DFT results

- HfTiSi (space group #129): DFT (LDA) ΔH_f -0.79 eV atom⁻¹
- Gd3ScO (space group #221), -1.2% equibiaxial strain in (001): DFT-HSE06 (remark: not the ground state) total magnetic moment per atom 4.94 Bohr magnetons per atom
- RbReCl6 (space group #148), (10-10) biaxial strain, ε_∥ = +1%, ε_⊥ = 0: SevenNet-0 (machine-learned potential) total energy per atom referenced to zero strain 0.294 meV atom⁻¹, average of the two in-plane principal stresses (tension taken as positive) 0.151 GPa
- ScIrGa5 (space group #123): MS1 average DOS within approximately ±0.2 eV of the Fermi level 0.291 states/eV per atom
- AgInTe2O8 (space group #12), (001) biaxial strain, ε_∥ = +3%, ε_⊥ = 0: DFT-PBEsol total energy per atom referenced to zero strain 10.15 meV atom⁻¹, average of the two in-plane principal stresses (tension taken as positive) 3.196 GPa
- NbIr (space group P4/mmm), -0.8% biaxial strain in the (110) plane: DFT-r2SCAN out-of-plane strain ε_⊥ for the (110) orientation 1.113 %
- V10AgAu (space group #12): DFT-PBEsol bulk modulus K 196 GPa
- KCe2FeO6 (space group #148): DFT-PBEsol (remark: doubtful) total magnetic moment per atom 0.50 Bohr magnetons per atom
- In4PAs2Sb (space group #160): DFT-PBEsol ΔH_f -0.14 eV atom⁻¹
- NaZnSb (space group #216): DFT-r2SCAN ρ 4.715 g cm⁻³, mean nearest-neighbour distance 2.886 Å, a-axis length 6.665 Å, mean distance between the zinc site and the 4 closest atoms 2.886 Å
- HfCo2In (space group #71): PBEsol+DMFT largest persistent d-electron local moment in the paramagnet 0.481 μB, largest instantaneous d-shell magnetic moment 1.462 μB, quasi-particle mass in units of the bare band mass 1.987
- Zn2SnSiAs4 (space group #121): DFT (LDA) bulk modulus K 72 GPa
- Ca4IrRhAg2N2 (space group #139): MACE-MPA-0 (machine-learned potential) bulk modulus K 69 GPa
- Li3VSe2Te2 (space group #35): HISS bulk modulus K 9 GPa
- Zn5S4Se (space group #44): N12 m_h* (harmonic average over directions) 0.436 m_e
- GdYMn2Fe2Si4 (space group #21): DFT-r2SCAN (remark: doubtful) calculated energy band gap 0.00 eV
- Sc2MnNiAu8 (space group #139): DFT (LDA) average DOS within approximately ±0.4 eV of the Fermi level 0.554 states/eV per atom, spin polarization near the Fermi level -10.88 %, highest spin moment of any atom 3.699 μB
- AgBC4N4 (space group #215): r2SCAN+D3(BJ)-ATM cell volume per atom 18.8 A^3/atom
- BeAg2TiO4 (space group #121): SevenNet-l3i5 (machine-learned potential) (remark: without LO-TO splitting) ω_max(Γ) 695 cm^-1
- Nb5Al3 (space group Cmmm): DFT-r2SCAN (remark: without LO-TO splitting) ω_max(Γ) 334 cm^-1
- Na2LiTlI4 (space group #65), +0.5% equibiaxial strain in (010): DFT (LDA) total energy per atom referenced to zero strain 0.255 meV atom⁻¹, average of the two in-plane principal stresses (tension taken as positive) 0.254 GPa
- MgNbGa2 (space group P4/mmm), on the lattice of MgZrGa2: DFT-HSE06 average DOS within approximately ±0.2 eV of the Fermi level 0.369 states/eV per atom, mean magnitude of the group velocity on the Fermi surface 7.448 10⁵ m/s
- MoRhCu (space group Imm2): DFT-HSE06 calculated energy band gap 0.00 eV
- LaRuCuB2 (space group #119): PET-OMat-S (machine-learned potential) lowest ω_opt(Γ) (< 0 if imaginary) 102.1 cm^-1
- LaSbAs2O8 (space group #82): MACE-MPA-0+D3(BJ) (machine-learned potential) ΔH_f -2.01 eV atom⁻¹
- Gd2Si2O7 (space group #12), (100) biaxial strain, ε_∥ = +1.5%, ε_⊥ = 0: DD-RSH-CAM calculated energy band gap 8.10 eV
- Pd (space group #166): DFT-PBEsol ρ 12.11 g cm⁻³, mean nearest-neighbour distance 2.730 Å, a-axis length 2.730 Å, c-axis lattice parameter 20.35 Å, mean distance between the palladium site and the 12 closest atoms 2.743 Å; vs measured: Pd (Fm-3m): density 12.02 g/cm³ (at STP)
- In2GaPSb2 (space group #156): DFT-PBEsol (remark: without LO-TO splitting) ω_max(Γ) 299 cm^-1
- Al2WMo (space group Fm-3m): PET-MAD-S 1.6 (machine-learned potential) (remark: without LO-TO splitting) ω_max(Γ) 322 cm^-1
- V5Mo (space group #12): PET-OMat-S (machine-learned potential) lowest ω_opt(Γ) (< 0 if imaginary) 167.2 cm^-1
- Ta2NbAsSb2 (space group Amm2): PET-OMAD-S (machine-learned potential) (remark: without LO-TO splitting) ω_max(Γ) 257 cm^-1
- LaAgCdSb2 (space group #156), +3% [11-20]/[1-100] shear strain: DFT-HSE06 (remark: without LO-TO splitting) ω_max(Γ) 142 cm^-1